According to r²SCAN, the (010) monoclinic Mo6WNb3 surface (P21/m, No. 11) (film 6.7 angstroms in thickness) has a WF of 4.7 eV.
At the r²SCAN level, Y2Sc3SiTe5 (C2/m) shows a volume of 29 Å³/atom.
According to mBEEF, the Pb(Cu) defect in tetragonal GaInCu2S4 (I-42m, No. 121) (substituted fraction x = 1/8) (remark: doubtful: it includes the strain energy of another functional's geometry) has an energy of substitution of 2.1 eV.
According to MACE-MPA-0 (machine-learned potential), monoclinic Hg4SeS3 (Cm, No. 8) has a Debye temperature from elastic constants of 151.4 K.
At the vdW-DF3-opt1 level, tetragonal ZnIr3Ru2 (P4/mmm, No. 123) shows an electronic density of states near the Fermi level (within about 0.2 eV) of 0.730 states/eV per atom.
According to vdW-DF3-opt2, the (10-10) hexagonal Zn2CdS2Se surface (P63mc, No. 186) (film 10.3 angstroms in thickness) (remark: doubtful: it includes the strain energy of another functional's geometry) has a surface energy σ of 0.4 J/m^2.
According to r2SCAN+D3(BJ)-ATM, an isolated sheet of monoclinic Pd2GeO6 (C2/m, No. 12) (N = 2 layers) has an electron affinity χ of 6.5 eV.
At the LAK level, the (311) diamond cubic Si surface (Fd-3m, No. 227) (slab thickness 13.1 Å, H-passivated) (remark: doubtful: it includes the strain energy of another functional's geometry) shows an E_surf with the bulk solid and H2 molecules as reference states of 0.261 J/m^2.
At the LDA level, monoclinic NbAlO4 (C2/c, No. 15) shows a calculated minimum vertical band gap of 2.899 eV.
According to GGA-PBEsol, As substituting for Si in Y4SiPTe2 (P2/m) (1 in 4) has an electronic density of states near the Fermi level (within about 0.4 eV) of 0.303 states/eV per atom.
According to HSE, monoclinic TiGeSi2O8 (Pm, No. 6) has a calculated largest spacing between adjacent energy levels near the Fermi level of 2.997 eV and a calculated highest occupied to lowest unoccupied eigenvalue gap of 2.997 eV.
According to SG4, HfZrCN (P3m1) (remark: doubtful: it includes the strain energy of another functional's geometry) has a ΔEf of -1.5 eV/atom.